Within PBEsol ΔSCF on r2SCAN geometries, a Ta atom (bonded to 6 N at 2.13 to 2.35 Å; 1.9 Å into the electrode from the electrode's outer plane) in a stack of amorphous SiO2 between TaN(001) electrodes with 4.0 more O per nm² (remark: atoms' shifts narrowly missed their lab check; one small model of the interface) is found to have a ΔBE (Ta 4f, Fermi-referenced solid minus vacuum-referenced TaF5 gas) of -11.61 eV, a Ta 4f core-level shift relative to the mean binding energy inside the electrode of -0.25 eV, a Ta 4f XPS shift (initial-state part, referenced to the average peak position inside the electrode) of -0.31 eV and a Ta 4f BE shift due to final-state effects, relative to the mean BE inside the electrode of 0.06 eV.
A Ta atom (bonded to 5 C at 2.16 to 2.29 Å and 1 Hf at 3.08 Å; in the electrode's outer plane) in a stack of metal-insulator-metal stack (monoclinic HfO2(001), TaC(001) electrodes) was studied in LAK ΔSCF on r2SCAN geometries (remark: atoms' shifts narrowly missed their lab check; one small model of the interface), where its ΔBE (Ta 4f, Fermi-referenced solid minus vacuum-referenced TaF5 gas) equals -12.25 eV and its Ta 4f core-level shift relative to the mean binding energy inside the electrode equals -0.41 eV.
A Ta atom (bonded to 6 N at 2.18 to 2.34 Å and 2 Ta at 2.77 to 2.82 Å; 2.3 Å into the electrode from the electrode's outer plane) in a stack of amorphous Al2O3 layer between (001)-oriented TaN electrodes with an additional 4.8 oxygen atoms per square nanometre was studied in r2SCAN ΔSCF (remark: atoms' shifts narrowly missed their lab check; one small model of the interface; the stack has a lower, rebuilt form), where its ΔBE (Ta 4f, Fermi-referenced solid minus vacuum-referenced TaF5 gas) equals -12.10 eV and its Ta 4f core-level shift relative to the mean binding energy inside the electrode equals -0.36 eV.
Within r2SCAN ΔSCF, a Ta atom (bonded to 6 N at 2.21 to 2.29 Å and 1 Ta at 2.75 Å; 2.2 Å into the electrode from the electrode's outer plane) in a stack of TaN(001)/a-HfO2/TaN(001) MIM structure (remark: atoms' shifts narrowly missed their lab check; one small model of the interface) is found to have a ΔBE (Ta 4f, Fermi-referenced solid minus vacuum-referenced TaF5 gas) of -12.16 eV and a Ta 4f core-level shift relative to the mean binding energy inside the electrode of -0.40 eV.
Within LAK ΔSCF on r2SCAN geometries, a Ta atom (bonded to 6 O at 1.90 to 2.15 Å and 1 N at 2.81 Å; 2.7 Å into the amorphous Ta2O5 from the electrode's outer plane) in a stack of amorphous Ta2O5 layer between (001)-oriented TiN electrodes with an additional 5.2 oxygen atoms per square nanometre (remark: atoms' shifts narrowly missed their lab check; one small model of the interface; the oxide's binding energies are probably too high) is found to have a ΔBE (Ta 4f, Fermi-referenced solid minus vacuum-referenced TaF5 gas) of -10.00 eV.